DFT results

Kr (space group P63/mmc) by r2SCAN+rVV10 → computed E$_{gap}$ 7.98 eV; vs observed: Kr (solid, Fm-3m): band gap 11.6 eV (single crystal)
La2SnBr2 (space group P-3m1) by vdW-DF-C09 (remark: doubtful: the gap is so narrow that the bands may be crossed or inverted) → computed E$_{gap}$ 0.06 eV
cubic Nb$_6$NiPt (space group #200) by SG4 → computed E$_{gap}$ 0.00 eV
tetragonal Sc$_4$ZrFe$_5$ (space group #123) by HSE06 (remark: doubtful: it relaxed to a cell whose proportions differ from the given one's by over 8%) → computed E$_{gap}$ 0.00 eV
C14H6Br2O2 (space group P-1), at 6 GPa by r2SCANh → computed E$_{gap}$ 1.64 eV
tetragonal ScZrN$_2$ (space group #123) by LDA → computed E$_{gap}$ 0.00 eV
trigonal Ta$_2$Co$_8$NiGa (space group #156) by PBEsol+DMFT → computed E$_{gap}$ 0.00 eV
orthorhombic Al$_2$In$_2$SbTe$_3$ (space group #44) by MS-PBEl → computed E$_{gap}$ 0.00 eV
monoclinic PtCu (space group #5), -3.6% biaxial strain in the (100) plane by r2SCAN → computed E$_{gap}$ 0.00 eV
orthorhombic Cu$_2$HgGeSe$_2$Te$_2$ (space group #38) by GAM → computed E$_{gap}$ 0.00 eV
tetragonal barium zirconate (space group #140), +4.5% shear strain between [100] and [001] by DD-r2SCANH → computed E$_{gap}$ 5.40 eV; vs observed: unstrained BaZrO3 (cubic perovskite, Pm-3m): band gap 5.3 eV
tetragonal Rb$_2$CaBr$_2$I$_2$ (space group #139) by DD-r2SCANH → computed E$_{gap}$ 6.40 eV
Au2SiSe3 (space group Cmc21) by B1WC → computed E$_{gap}$ 2.15 eV
Ti2Ta2Ru2Co3Ni3 (space group Cm) by HSE06 → computed E$_{gap}$ 0.00 eV
C14H18Br2At2N2 (space group P-1), +0.75% uniaxial strain along [100] by HSE06 → computed E$_{gap}$ 3.53 eV
monoclinic LaPtAu$_2$ (space group #15), +0.8% uniaxial strain along [100] by vdW-DF3-opt1 → computed E$_{gap}$ 0.00 eV